K4FeTe3 (P213) by DFT-r2SCAN → largest atomic magnetic moment 3.30 μB, μ0M 0.00 T, energy of the lowest non-ferromagnetic order relative to the ferromagnetic state -1 meV per magnetic atom
Mn2Te2Se (C2/m) by HSE06+D3 (remark: the magnetic order is undecided) → largest atomic magnetic moment 4.29 μB, μ0M 0.03 T, energy of the lowest non-ferromagnetic order relative to the ferromagnetic state -34 meV per magnetic atom
IrTaO5 (P2/m) by r2SCAN+rVV10 (remark: the magnetic order is undecided) → largest atomic magnetic moment 0.22 μB, μ0M 0.04 T, Fermi-level spin polarization magnitude 13 %, energy of the lowest non-ferromagnetic order relative to the ferromagnetic state -0.1 meV per magnetic atom
VAsO4 (P21/c) by r2SCAN+U (remark: the magnetic order is undecided) → largest atomic magnetic moment 1.49 μB, μ0M 0.31 T, energy of the lowest non-ferromagnetic order relative to the ferromagnetic state 0.0 meV per magnetic atom